Computed values

ordered Cs₀.₅Li₀.₅Si (Fd-3m, cubic) was studied in r2SCAN, where its volume equals 30.4 Å³ per atom.

Within PBE, MoCr2Si6 (I4/mmm) (no spin) is found to have a bulk modulus of 198 GPa.

Sc₂Li₃S₄Cl (R-3m, rhombohedral) was studied in r2SCAN, where its volume equals 17.7 Å³ per atom.

HfNiO₃ (R-3, rhombohedral) was studied in r²SCAN+U, where its net magnetic moment equals 0.00 μB per atom.

Within PBE, Eu₂O₂I (I4/mmm, tetragonal) is found to have a volume of 23.3 Å³ per atom.

NiF₃ (R-3, rhombohedral) (temperature: 800) was studied in PET-OMat, by classical dynamics at 300 K, where its linear thermal expansion at 300 K in dynamics under a universal potential equals 28.4 10⁻⁶/K.

CdNa₂O₂ (P2₁/c, monoclinic) was studied in HSE06, where its theoretical least direct gap equals 2.24 eV, its density equals 4.39 g/cm³ and its energy above competing phases equals 6 meV/atom.

Au2Ga3Sn (Pn-3m) was studied in r2SCAN, where its formation energy equals -0.15 eV per atom.

FeTaP (Pnma, orthorhombic) was studied in r2SCAN, where its shear modulus equals 158.4 GPa and its Young's modulus equals 401 GPa.

Sc₂RbI₂F₅ (I4/mmm, tetragonal) was studied in r²SCAN+rVV10, where its volume equals 21.7 Å³ per atom.

TiLaO₃Se (C2/m, monoclinic) was studied in PBE, where its formation energy equals -2.79 eV per atom.

Within r2SCAN, beta-SbO2 (C2/c) is found to have a formation energy of -1.50 eV per atom. In the lab, Sb2O4 (phase not stated) shows a formation enthalpy of -907.5 kJ/mol (298 K).